DFT results

Compound, Space group, Functional, Peak n-type ZT at 600 K with the lattice thermal conductivity scaled from 300 K
α-zinc diphosphide, -, "derived from AMSET without the carriers' screening of phonons (r2SCAN's bands fitted to HSE06's, with spin-orbit coupling), and from the phonons' Boltzmann equation (r2SCAN)", 0.144
orthorhombic Cd₂ZnS₃, Imm2, "derived from AMSET without the carriers' screening of phonons (r2SCAN's bands fitted to HSE06's, with spin-orbit coupling), and from the phonons' Boltzmann equation (r2SCAN+rVV10)", 0.053